Computed values

formula	case	theory	remark	k_B T² d ln k/dT for the reaction from the adsorbed state at 250 °C [eV]	log10 of the first-order rate constant for reaction of the adsorbed species, in s⁻¹, at 250 °C	log10 of the backward rate constant (s⁻¹) at 250 °C	log10 of the site-normalised forward rate (s⁻¹) at 250 °C, reverse step neglected
amorphous SiO2 surface with an OH density of 4.1 nm⁻²	reaction O-H* + Ru(tmm)(CO)3 → O-Ru(CO)3(tmm·H)* (Ru(tmm)(CO)3 = tricarbonyl(trimethylenemethane)ruthenium) at a full inhibitor layer of trimethoxy(phenyl)silane (bound by SiPh(OMe)3 + H* → SiC8H11O2* + CH4O; 2.1 per nm²), less one molecule per cell,, 1.45 nm² cell, gas at 10 Pa	transition-state theory on optB88-vdW//r2SCAN+rVV10	not checked against measurements; from a constrained structure, not a true saddle; one patch of a glass that a learned potential made; the reference layer relaxed to a lower form; the slab has a lower form; with estimated vibrations	1.48	-2.3	-0.2	-7.3